| Formula | Symmetry | System | Functional | Remark | Result |
|---|---|---|---|---|---|
| monoclinic CoMnSi2 | P2_1 | - | PBEsol | - | density of states within about 0.2 eV of the Fermi level 0.764 states/eV per atom |
| tetragonal ZnRuBa2N | P4/mmm | - | LDA | - | density of states within about 0.2 eV of the Fermi level 0.554 states/eV per atom; shear modulus (Hill average) 33.84 GPa; Young's modulus (Hill average) 87.60 GPa; elastic constant C11 123.3 GPa; elastic constant C12 12.92 GPa; elastic constant C13 30.13 GPa |
| ZrRh4Ga3 | R-3m | - | r2SCAN | - | density of states within about 0.2 eV of the Fermi level 0.533 states/eV per atom |
| Cr | Im-3m | +2.25% shear strain between [001] and [110] | LDA | - | density of states within about 0.2 eV of the Fermi level 0.710 states/eV per atom; mean Fermi velocity 5.298 10⁵ m/s |
| monoclinic CuNi2Te6 | C2/m | - | r²SCAN+D3(BJ) | - | density of states within about 0.2 eV of the Fermi level 0.549 states/eV per atom |
| orthorhombic Ga3Co5 | Cmmm | - | r2SCAN | - | density of states within about 0.2 eV of the Fermi level 0.389 states/eV per atom; spin polarisation near the Fermi level -4.09 %; largest spin moment on one atom 2.157 μB |
| rhombohedral Ag2S3 | R-3m | under 7.5 GPa | LDA | - | density of states within about 0.2 eV of the Fermi level 0.407 states/eV per atom |
| Nb4ReMo | Cmmm | at 1.5 GPa | r²SCAN-L | - | density of states within about 0.2 eV of the Fermi level 0.590 states/eV per atom |
| tetragonal LiMgBa6 | I4/mmm | - | MS-B86bl | - | density of states within about 0.2 eV of the Fermi level 1.386 states/eV per atom |
| rhodium | - | under biaxial strain of +1% in the (110) plane | HISS | - | density of states within about 0.2 eV of the Fermi level 0.741 states/eV per atom; mean Fermi velocity 8.869 10⁵ m/s; energy relative to the unstrained cell 4.873 meV/atom; mean in-plane stress, positive in tension 5.859 GPa |
| tetragonal Mo4Ru3 | I4/mmm | in the W3Mo4 lattice | r²SCAN+D3(BJ)-ATM+SOC | - | density of states within about 0.2 eV of the Fermi level 1.159 states/eV per atom |
| Sc2RuAu | Fm-3m | - | vdW-DF-C09 | - | density of states within about 0.2 eV of the Fermi level 0.555 states/eV per atom; mean Fermi velocity 5.846 10⁵ m/s; shear modulus (Hill average) 40.27 GPa; Young's modulus (Hill average) 111.0 GPa; elastic constant C11 179.0 GPa; elastic constant C12 139.0 GPa |
| monoclinic Zn6PdTi | C2/m | in the TiPdAu6 lattice | PBEsol | - | density of states within about 0.2 eV of the Fermi level 0.686 states/eV per atom |
| cubic CrCs2Br6 | Fm-3m | uniaxially strained by +2% along [110] | MS-B86bl | - | density of states within about 0.2 eV of the Fermi level 1.610 states/eV per atom; spin polarisation near the Fermi level 52.86 %; largest spin moment on one atom 2.810 μB |
| α-tungsten monoboride | I4_1/amd | under biaxial strain of +1% in the (110) plane | LDA | - | density of states within about 0.2 eV of the Fermi level 0.308 states/eV per atom |
| RbCuScF6 | P312 | on the lattice of RbCuAlF6 | MS-B86bl | doubtful: the average over energy may be far from the value at the Fermi level itself, and can even change the other way | density of states within about 0.2 eV of the Fermi level 0.617 states/eV per atom |
| rhombohedral ZnPd2Y | R-3m | - | rMS-RPBEl | - | density of states within about 0.2 eV of the Fermi level 0.484 states/eV per atom; mean Fermi velocity 5.974 10⁵ m/s; energy relative to the Pmma structure -59.26 meV/atom |
| tetragonal V5Zr4 | I4/mmm | in the Ta4V5 lattice | r2SCAN | doubtful: the cells may be in different spin or electronic states, so their differences needn't come from the stated change | density of states within about 0.2 eV of the Fermi level 1.308 states/eV per atom |
| rhombohedral Al2B3N3P2 | R3m | - | LDA | - | density of states within about 0.2 eV of the Fermi level 0.130 states/eV per atom |
| tetragonal In2Au4Ca | I4/mmm | - | WC | - | density of states within about 0.2 eV of the Fermi level 0.283 states/eV per atom |
| InB3P2Sb2 | Cmm2 | - | r2SCAN | - | density of states within about 0.2 eV of the Fermi level 0.425 states/eV per atom |
| trigonal Cu5NiRh4 | P3m1 | under biaxial strain of -0.5% in the (0001) plane | HISS | - | density of states within about 0.2 eV of the Fermi level 0.277 states/eV per atom; spin polarisation near the Fermi level -10.82 %; largest spin moment on one atom 1.418 μB |
| tetragonal Pd6InTe | P4/mmm | uniaxially strained by +1% along [110] | r²SCAN+SOC | - | density of states within about 0.2 eV of the Fermi level 0.455 states/eV per atom; energy relative to the unstrained cell 0.612 meV/atom; uniaxial stress, positive in tension 1.169 GPa |
| orthorhombic RuTa5 | Cmmm | under +4.5% shear between [010] and [100] | PBEsol | - | density of states within about 0.2 eV of the Fermi level 0.731 states/eV per atom; energy relative to the unstrained cell 8.032 meV/atom; shear stress 3.588 GPa |
| rhombohedral AuPd2V | R-3m | - | LDA | - | density of states within about 0.2 eV of the Fermi level 0.919 states/eV per atom; mean Fermi velocity 4.015 10⁵ m/s |
| LuC2 | C2/m | - | PBEsol | - | density of states within about 0.2 eV of the Fermi level 0.107 states/eV per atom; shear modulus (Hill average) 64.60 GPa; Young's modulus (Hill average) 165.9 GPa; Poisson's ratio (Hill average) 0.284; longitudinal speed of sound in a polycrystal 4.820 km/s; transverse speed of sound in a polycrystal 2.646 km/s |
| tetragonal Ni4Co | I4/mmm | - | HSE12s | - | density of states within about 0.2 eV of the Fermi level 0.328 states/eV per atom; spin polarisation near the Fermi level -48.64 %; largest spin moment on one atom 2.258 μB |
| trigonal Mo2NbS4Se2 | P3m1 | - | r²SCAN+D3(BJ) | - | density of states within about 0.2 eV of the Fermi level 0.292 states/eV per atom |
| cubic double perovskite strontium chromium rhenium oxide | - | - | LAK | doubtful | density of states within about 0.2 eV of the Fermi level 0.267 states/eV per atom; spin polarisation near the Fermi level -100 %; largest spin moment on one atom 2.639 μB |
| Cu2SnGeO6 | Pmm2 | -0.5% biaxial strain in the (001) plane | r²SCAN+D3(BJ) | - | density of states within about 0.2 eV of the Fermi level 0.458 states/eV per atom; energy relative to the unstrained cell 0.524 meV/atom; mean in-plane stress, positive in tension -1.024 GPa |
| monoclinic Ga2P2Se3Te3 | P2/m | - | HSE06+D3(BJ) | - | density of states within about 0.2 eV of the Fermi level 0.198 states/eV per atom |
| trigonal In2Cu2AgAu | P3m1 | - | revTPSS | - | density of states within about 0.2 eV of the Fermi level 0.233 states/eV per atom |